Simulation summary

The Si_{Hf}–W_{Hf} pair in m-HfO₂ (charge +1, spin 1/2, about C1 symmetry, nucleus: Hf with 7 O at 2.04 to 2.25 Å, 3.42 Å from the atom with the most spin) was studied in r2SCAN on HSE06 geometries (remark: hardly checked against measurements for such a metal; the isotropic part lacks core polarization), where its isotropic ¹⁷⁷Hf hyperfine coupling a equals 14.3 MHz and its axial ¹⁷⁷Hf hyperfine coupling b (A∥ = a + 2b) equals 0.36 MHz.
The Fe_{Ga}–Hf_{Ga} pair in monoclinic Ga₂O₃ (charge +1, spin 5/2, on the Ga site with 6 O at a mean 2.00 Å and the Ga site with 6 O at a mean 2.00 Å, about C1 symmetry, nucleus: Hf with 6 O at 2.01 to 2.15 Å, part of the defect, 3.13 Å from the atom with the most spin) was studied in r2SCAN on HSE06 geometries (remark: hardly checked against measurements for such a metal; the isotropic part lacks core polarization), where its isotropic ¹⁷⁷Hf hyperfine coupling a equals 1.72 MHz and its axial ¹⁷⁷Hf hyperfine coupling b (A∥ = a + 2b) equals 0.13 MHz.
Al on Hf's site next to Ta on Hf's site in HfZrO4 [Pc] (polar orthorhombic phase, Hf and Zr in alternate (001) planes, charge +1, spin 1/2, about C1 symmetry, nucleus: Hf with 7 O at 2.05 to 2.27 Å, 3.72 Å from the atom with the most spin) was studied in DD-PBE0 on HSE06 geometries (remark: the isotropic part lacks core polarization), where its isotropic ¹⁷⁷Hf hyperfine coupling a equals -5.46 MHz and its axial ¹⁷⁷Hf hyperfine coupling b (A∥ = a + 2b) equals 0.19 MHz.
Within HSE06 hybrid DFT, the P_{Si}–Si_{Hf} pair in hafnon (HfSiO₄) (charge 0, spin 1/2, about C1 symmetry, nucleus: Hf with 8 O at 2.11 to 2.26 Å, 6.21 Å from the atom with the most spin) (remark: the isotropic part lacks core polarization) is found to have an isotropic ¹⁷⁷Hf hyperfine coupling a of 2.30 MHz and an axial ¹⁷⁷Hf hyperfine coupling b (A∥ = a + 2b) of 0.12 MHz.
Within HSE06 hybrid DFT, the Hf_{La}–Hf_{La} pair in hexagonal La₂O₃ (charge -1, spin 1/2, about C1 symmetry, nucleus: Hf with 6 O at 2.10 to 2.17 Å, part of the defect, 3.79 Å from the atom with the most spin) (remark: this charge is never the stable one; the cell is far too small for this state; the isotropic part lacks core polarization) is found to have an isotropic ¹⁷⁷Hf hyperfine coupling a of 14.7 MHz and an axial ¹⁷⁷Hf hyperfine coupling b (A∥ = a + 2b) of 0.28 MHz.
Hf on Y's site next to interstitial O in cubic Y2O3 [Ia-3] (charge 0, spin 1/2, on the Y site with 6 O at a mean 2.28 Å, about C1 symmetry, nucleus: Hf with 7 O at 2.11 to 2.23 Å, part of the defect, 2.11 Å from the atom with the most spin) was studied in DD-PBE0 on HSE06 geometries (remark: this charge is never the stable one; the isotropic part lacks core polarization), where its isotropic ¹⁷⁷Hf hyperfine coupling a equals -26.3 MHz and its axial ¹⁷⁷Hf hyperfine coupling b (A∥ = a + 2b) equals -0.83 MHz.